Calculated properties

ordered BaMg<sub>0.5</sub>Cd<sub>1.5</sub> (R-3m, rhombohedral) / DFT-PBEsol / resistivity of a square wire of width 8 nm at 300 K 96.9 μΩ·cm
potassium aluminum silicide (KAlSi) (P4/nmm, tetragonal) / DFT-PBEsol / resistivity of a square wire of width 8 nm at 300 K 72.5 μΩ·cm
Zr<sub>2</sub>Ge<sub>2</sub>SbTe (P4mm, tetragonal) / DFT-PBEsol / resistivity of a square wire of width 8 nm at 300 K 50.0 μΩ·cm
titanium carbide (Ti<sub>3</sub>C<sub>2</sub>) (Immm, orthorhombic) / DFT-PBEsol / resistivity of a square wire of width 8 nm at 300 K 26.8 μΩ·cm
D022 HfGa<sub>3</sub> (I4/mmm, tetragonal) / DFT-PBEsol / resistivity of a square wire of width 8 nm at 300 K 28.9 μΩ·cm
L10 TiGa / DFT-PBEsol / resistivity of a square wire of width 8 nm at 300 K 19.0 μΩ·cm
NaCl-type PaP / DFT-PBEsol / resistivity of a square wire of width 8 nm at 300 K 18.5 μΩ·cm
actinium nickel iodide (Ac<sub>2</sub>Ni<sub>2</sub>I) (R-3m, rhombohedral) / DFT-PBEsol / resistivity of a square wire of width 8 nm at 300 K 70.7 μΩ·cm